Computed values

* BiSnSbS$_4$, nanosheet: PBEsol (remark: doubtful) conduction band minimum below the vacuum level 5.1 eV
* MoSeTe, nanosheet, biaxial in-plane strain ε = +1.2%: LDA conduction band minimum below the vacuum level 4.3 eV
* WSSe, nanosheet, uniaxially strained by +4% along a shortest lattice vector, transverse dimensions unchanged: r2SCAN conduction band minimum below the vacuum level 4.1 eV
* WS2, sheet, +0.8% biaxial strain in its plane: WC conduction band minimum below the vacuum level 4.0 eV
* WMoTe4, sheet, +2% uniaxial strain along a shortest lattice vector, other dimensions held: r2SCAN conduction band minimum below the vacuum level 4.8 eV
* BiSb3Se3Te3, sheet, +1% uniaxial strain in its plane, at right angles to a shortest lattice vector: PBEsol (remark: doubtful) conduction band minimum below the vacuum level 4.8 eV
* BiGe2SbS5, sheet, +2.25% biaxial strain in its plane: HSEsol (remark: doubtful) conduction band minimum below the vacuum level 5.3 eV
* Ba3ICl5, sheet: HSE06@PBE (remark: doubtful) conduction band minimum below the vacuum level 1.9 eV
* MoWS$_4$, nanosheet, same cell size and shape as WMoSe$_4$: r2SCAN conduction band minimum below the vacuum level 4.9 eV
* Pt$_2$Hf$_2$Se$_3$S$_5$, nanosheet, biaxial in-plane strain ε = +3%: r²SCAN+rVV10 conduction band minimum below the vacuum level 4.8 eV
* Bi$_2$S$_3$, nanosheet, same cell size and shape as Bi$_2$Se$_3$: r2SCAN conduction band minimum below the vacuum level 5.7 eV
* Pt$_3$SnS$_2$Se$_6$, nanosheet, uniaxially strained by +1.6% along a shortest lattice vector, transverse dimensions unchanged: PBE conduction band minimum below the vacuum level 4.6 eV
* ReNbS2Te2, sheet: r2SCAN (remark: doubtful) conduction band minimum below the vacuum level 3.6 eV
* AlInCdTe$_4$, nanosheet: PBE conduction band minimum below the vacuum level 4.3 eV
* GeInSbTe$_4$, nanosheet: r2SCAN conduction band minimum below the vacuum level 4.8 eV
* ZrHfSe$_6$, nanosheet, biaxial in-plane strain ε = +2%: LDA+SOC (remark: doubtful) conduction band minimum below the vacuum level 5.1 eV
* AsI$_3$, nanosheet: HSE06 conduction band minimum below the vacuum level 4.0 eV
* GaCrBr$_6$, nanosheet: r2SCAN conduction band minimum below the vacuum level 4.9 eV
* GaInTe$_2$, nanosheet: PBEsol+SOC (remark: doubtful) conduction band minimum below the vacuum level 4.0 eV
* SnSSe, nanosheet, uniaxially strained in-plane by -0.75%, normal to a shortest lattice vector: vdW-DF2 (remark: doubtful) conduction band minimum below the vacuum level 6.2 eV
* Ge$_2$S$_3$Se, nanosheet, same cell size and shape as Sn$_2$S$_3$Se: PBE (remark: doubtful) conduction band minimum below the vacuum level 6.2 eV
* MoTe$_2$, nanosheet: PW91 conduction band minimum below the vacuum level 3.9 eV
* ZrHfS$_2$Se$_2$, nanosheet, biaxial in-plane strain ε = +3%: PBE (remark: doubtful) conduction band minimum below the vacuum level 5.1 eV
* Sn$_2$S$_3$Se, nanosheet: HSE06 (remark: doubtful) conduction band minimum below the vacuum level 5.2 eV
* Bi$_4$SeTe$_5$, nanosheet, uniaxially strained in-plane by +3.6%, normal to a shortest lattice vector: PBE+D3(BJ) conduction band minimum below the vacuum level 4.7 eV
* SnGeSe4, sheet, -2.4% biaxial strain in its plane: HSEsol (remark: doubtful: the step to a band edge, which was taken from another method's bands, may not hold here) conduction band minimum below the vacuum level 5.3 eV
* Ge$_4$Te$_3$S, nanosheet, biaxial in-plane strain ε = +2.4%: PBE conduction band minimum below the vacuum level 3.6 eV
* SnHfS$_4$, nanosheet, same cell size and shape as HfSnSe$_4$: optB88-vdW conduction band minimum below the vacuum level 6.7 eV
* BiCl$_3$, nanosheet, uniaxially strained in-plane by +0.8%, normal to a shortest lattice vector: HSE06 conduction band minimum below the vacuum level 4.3 eV
* InBi$_2$SbTe$_6$, nanosheet: r2SCAN (remark: doubtful) conduction band minimum below the vacuum level 4.8 eV
* WTe$_2$, nanosheet: HSE06 conduction band minimum below the vacuum level 3.3 eV
* MoSSe, nanosheet, uniaxially strained by +3.6% along a shortest lattice vector: HSE06 (remark: doubtful) conduction band minimum below the vacuum level 3.9 eV